Calculated properties

reaction Ru(tmm)(CO)3* + O* → Ru(CH2C(CH)CH2)(CO)3* + OH* on Ru(10-11), tmm: trimethylenemethane | r2SCAN+rVV10//rev-vdW-DF2 (remark: the same calculation in rev-vdW-DF2 missed its lab check) | activation energy Ea (reference: reactants adsorbed separately): 1.40 eV
bare, unpassivated (100) MgO, surface O atom (bonded to 4 Mg, and to Al of the adsorbate; 0.4 Å above the adsorbate-free surface's top heavy atom) beside intact adsorbed AlCl3, coverage 0.71 per nm² | r2SCAN on r2SCAN+rVV10 geometries | atoms-in-molecules (AIM) charge on O in the ground state: -1.70 e | Bader charge of O with the core hole (hole charge included): -0.98 e
CH3CHCH3* → CH3CCH3* + H* step on the Al-terminated γ-TiAl(110) slab | RPBE//rev-vdW-DF2 | activation energy from the adsorbed reactant: 1.44 eV
Ta–Bi pair (neutral atoms, isolated), lowest electronic state found, positive if the Bi end is positive | scalar-relativistic r2SCAN | dipole moment with the atoms 1 Å apart: -4.53 D | dipole moment with the atoms 1.1 Å apart: -4.46 D | dipole moment with the atoms 1.2 Å apart: -1.61 D | dipole moment with the atoms 1.3 Å apart: -1.10 D | dipole moment with the atoms 1.4 Å apart: 0.25 D | dipole moment with the atoms 1.5 Å apart: 0.35 D
Si, substitutional Co impurity, neutral, 1 unpaired electron, 1e20 defects/cm³ | HSE06 (partly with r2SCAN force constants) + T-matrix and Boltzmann transport (remark: the same calculation in r2SCAN missed its lab check; leaves out scattering by the defect's spin or reorientation; rough, as its electronic state depends on the k-points) | average rate of phonon scattering by defects at 1 THz: 4.1 ns⁻¹ | average rate of phonon scattering by defects at 1.5 THz: 51 ns⁻¹ | average rate of phonon scattering by defects at 2 THz: 660 ns⁻¹ | average rate of phonon scattering by defects at 3 THz: 170 ns⁻¹ | average rate of phonon scattering by defects at 4 THz: 160 ns⁻¹ | average rate of phonon scattering by defects at 6 THz: 130 ns⁻¹
gas-phase dissociative electron attachment e⁻ + Nb(NtBu)(OH)3 → Nb(OH)3⁻ + NtBu | r2SCAN-D4//ωB97X-D3(BJ) (remark: not checked against measurements) | thermodynamic threshold energy at 0 K: 5.30 eV
Nb–Re pair (neutral atoms, isolated), lowest electronic state found, head-on collision, by centre-of-mass energy | scalar-relativistic MP2 (remark: not checked against measurements; less sure, as one determinant describes the pair poorly) | internuclear separation at closest approach for E = 300 eV: 0.937 angstrom
the gas-phase reaction IrCp(vtms)(CO) → IrCp(CO) + SiMe3(vinyl), vtms: vinyltrimethylsilane | CCSD(T)//PBE0-D3(BJ) (remark: not checked against measurements; a ground state's spin is unsure) | enthalpy of bond dissociation at 298 K: 268.3 kJ mol⁻¹
amorphous Ta3N5, reaction Ta-N + HF → Ta-F + H-N of one molecule with one Ta-N bond, at one 1.96 Å bond picked for a low transition state, with the attacked Ta bonded to 5 N, and the leaving N to 3 Ta at angles of 98° and 151° to the bond | PBE0-D3(BJ) on r2SCAN+rVV10 geometries (remark: the same calculation in r2SCAN+rVV10 missed its lab check on reaction energies; a learned potential made the glass; other bonds change too; the search is unsure in glasses with a metal; the molecule falls apart with no barrier; the attacked bond doesn't fully break) | ΔEr with respect to the isolated gas molecule and the empty glass host (exothermic if < 0): -0.68 eV
bare (111)-oriented gold surface, ordered monolayer of the thiol C12H26S (R-SH → RS* + ½ H2, R = dodecyl), 3.92 molecules per nm², 2 per cell | BEEF-vdW on rev-vdW-DF2 geometries (remark: this kind of calculation missed its lab check; without the metal adatoms that real thiolates bind; such changes were mostly too negative; without the herringbone reconstruction) | WF shift vs. uncoated substrate: -1.20 eV
Al-terminated L12 Al3Sc(100) with one adsorbed C atom per cell, 134 Å² surface cell | r²SCAN (remark: not checked against measurements) | fraction of reflected electrons with conserved in-plane wavevector: 0.50 | proportion of electrons scattered into another band on reflection: 0.26
SiH3CH2CHCH2 adsorbed on the Co/Si termination of CoSi(100) | rev-vdW-DF2 (remark: this method missed its lab check on binding energies; some starts fell apart, so it may be short-lived) | ΔG of adsorption at 200 °C and a pressure of 10 Pa, harmonic adsorbate model: -0.79 eV | ΔG of adsorption at 300 °C and a pressure of 10 Pa, harmonic adsorbate model: -0.50 eV | ΔG of adsorption at 400 °C and a pressure of 10 Pa, harmonic adsorbate model: -0.21 eV
hydroxylated (-111) surface of monoclinic HfO2 with 2.3 terminal and 2.3 bridging OH groups per nm², surface Hf atom (bonded to 6 O, and to Cl of the adsorbate; 1.5 Å below the adsorbate-free surface's top heavy atom; one of 2 alike) beside intact adsorbed Si2Cl6, coverage 0.76 per nm² | r2SCAN on r2SCAN+rVV10 geometries (remark: partly dissociated, with a bond stretched by over 18%; at best metastable, as a reacted form is lower) | atoms-in-molecules (AIM) charge on Hf in the ground state: 2.66 e | Bader charge of Hf with the core hole (hole charge included): 2.79 e | peak-to-peak variation of the initial-state hafnium 4f7/2 shift among like atoms: 0.19 eV
Al(CH3CH(CH2)CH3)2(CH3) adsorbed on Al-terminated Al3Ta(110) | RPBE//rev-vdW-DF2 (remark: the same calculation in rev-vdW-DF2 missed its lab check; a bond is so stretched that an adsorbate may be little more than its pieces) | adsorption energy E_ads (negative = bound): 0.05 eV | E_form (ref. Al(s), CH4(g), H2(g)): 7.17 eV
H_i defect in amorphous In-Zn oxide, cation ratio In:Zn = 1:5, Fermi level at the conduction band minimum, against ½H2 | HSE06 (remark: a learned potential made the glass; not checked against measurements; some of its traps are shallow in r2SCAN, and may ionise in a larger cell) | SD of E_form over sites (charge state -1): 0.40 eV
the gas-phase dissociative electron attachment e⁻ + IrH(PF3) → Ir(PF3) + H⁻ | B2GP-PLYP-D3(BJ)//ωB97X-D3(BJ) (remark: not checked against measurements; includes a large, rough spin-orbit shift) | thermodynamic threshold energy at 0 K: 2.20 eV